Within LAK + Boltzmann transport, CsCl-type RuAl(110) carrying a lone S adsorbate in every surface cell (101 Å² surface cell) (remark: the same calculation in r2SCAN missed its lab check on pure metals) is found to have a diffuse scattering fraction 1 - p (0 for specular scattering) of 0.600, a thickness-normalized surface resistivity contribution, Δρ·t per surface, thick film, current-direction average of 6.57 μΩ cm nm, a resistivity size-effect coefficient per surface, Δρ × t, thick-film limit, transport along [001] of 2.44 μΩ cm nm, a resistivity size-effect coefficient per surface, Δρ × t, thick-film limit, transport along [11̄0] of 10.70 μΩ cm nm, a defect cross-section for diffuse scattering of 19.3 Å² and a defect-induced increase in the resistivity-thickness product, scaled to a defect density of 1 nm⁻² of 2.11 μΩ cm nm.
hexagonal close-packed Ru(101̄1) with randomly deposited, annealed O at an areal density of 7.6 atoms/nm² (mean of 2 samples, cut with its top layer 0.34 Å above the next, 105 Å² surface cell) was studied in LAK + Boltzmann transport (remark: the same calculation in r2SCAN missed its lab check), where its diffuse scattering fraction 1 - p (0 for specular scattering) equals 0.884, its thickness-normalized surface resistivity contribution, Δρ·t per surface, thick film, current-direction average equals 7.95 μΩ cm nm, its resistivity size-effect coefficient per surface, Δρ × t, thick-film limit, transport along [12̄10] equals 8.07 μΩ cm nm and its resistivity size-effect coefficient per surface, Δρ × t, thick-film limit, transport along [101̄2̄] equals 7.82 μΩ cm nm.
Within LAK + Boltzmann transport, Al-terminated θ-CuAl2(110) with 16.0 O atoms per nm², deposited at random and annealed (mean of 2 samples, cut with its top layer 1.35 Å above the next (Al) layer, termination variant 1, 163 Å² surface cell) (remark: the same calculation in r2SCAN missed its lab check on pure metals) is found to have a diffuse scattering fraction 1 - p (0 for specular scattering) of 0.713, a thickness-normalized surface resistivity contribution, Δρ·t per surface, thick film, current-direction average of 9.57 μΩ cm nm, a resistivity size-effect coefficient per surface, Δρ × t, thick-film limit, transport along [001] of 9.38 μΩ cm nm and a resistivity size-effect coefficient per surface, Δρ × t, thick-film limit, transport along [11̄0] of 9.77 μΩ cm nm.
Al-terminated D023 Al3Zr(101) with a flat, clean surface (cut with its top layer 0.49 Å above the next (Al) layer, termination variant 2, primitive surface cell) was studied in LAK + Boltzmann transport (remark: the same calculation in r2SCAN missed its lab check on pure metals), where its diffuse scattering fraction 1 - p (0 for specular scattering) equals 0.552, its thickness-normalized surface resistivity contribution, Δρ·t per surface, thick film, current-direction average equals 26.44 μΩ cm nm, its resistivity size-effect coefficient per surface, Δρ × t, thick-film limit, transport along [010] equals 7.23 μΩ cm nm, its resistivity size-effect coefficient per surface, Δρ × t, thick-film limit, transport along [101̄] equals 45.88 μΩ cm nm, its unrelaxed 1 − p, with p the Fuchs specularity parameter (0 for specular reflection) equals 0.530 and its slope of film resistivity versus inverse thickness per surface, thick-film limit, if surface scattering were fully diffuse equals 47.87 μΩ cm nm.